- RhCl(CO)2(a) → RhCl(CO)(a) + CO(a) on zinc-precovered rhodium (111) at 15.9 Zn nm⁻², A = 1.01 nm²: r2SCAN+rVV10//rev-vdW-DF2 (remark: the same calculation in rev-vdW-DF2 missed its lab check on clean surfaces' barriers; the slab's lower magnetic state isn't used) transition-state energy relative to the gas-phase reactant -1.66 eV, E_TS(covered) − E_TS(clean), both relative to the gas phase 2.16 eV